{"compound": "ZrSn₄S₁₀", "system": "sheet", "method": "optB86b-vdW", "electron affinity [eV]": 5.84}
{"compound": "KSmF₄", "space_group": "Pnma, No. 62", "system": "(001) facet, film thickness 15.3 Å", "method": "HSE06 hybrid DFT", "electron affinity [eV]": 2.28}
{"compound": "PdCo2Ta4Se12", "system": "neutral Se vacancy (site 6 of 6) in a sheet, 38-atom cell", "method": "DFT (PBEsol)", "electron affinity [eV]": 5.15}
{"compound": "ordered In₀.₆Ga₀.₄P₀.₄As₀.₆", "space_group": "Cm, No. 8", "system": "(010) facet, film thickness 4.1 Å", "method": "DFT (PBEsol)", "electron affinity [eV]": 3.66}
{"compound": "CdSbO₂F", "space_group": "P2₁/m, No. 11", "system": "sheet, 1-layer-thick film", "method": "DFT-LDA", "electron affinity [eV]": 3.97}
{"compound": "InS", "system": "Ga substituting for In in a sheet, 1 in 18", "method": "r2SCAN meta-GGA", "electron affinity [eV]": 4.43}
{"compound": "SrMg₂F₆", "space_group": "P3̄1m, No. 162", "system": "(112̄0) facet, film thickness 7.9 Å", "method": "r2SCAN meta-GGA", "electron affinity [eV]": 1.85}
{"compound": "Mo2Se3Te", "system": "sheet", "method": "HSE06 hybrid DFT", "remark": "doubtful", "electron affinity [eV]": 4.07}
{"compound": "Ag4SiSe4", "space_group": "Cm", "system": "(010) surface, 17.6 Å film", "method": "DFT (PBEsol)", "electron affinity [eV]": 5.25}
{"compound": "Sc₄N₂Se₃", "space_group": "C2/m, No. 12", "system": "(010) facet, film thickness 5.5 Å", "method": "HSEsol", "electron affinity [eV]": 3.26}
{"compound": "Ca2Zr3O8", "space_group": "C2/m", "system": "(100) surface, 15.7 Å film", "method": "SG4", "electron affinity [eV]": 0.72}
{"compound": "Ca2MnBr6", "system": "neutral Br vacancy (next to 3 Ca) in a sheet, 27-atom cell", "method": "MS1", "remark": "doubtful", "electron affinity [eV]": 3.05}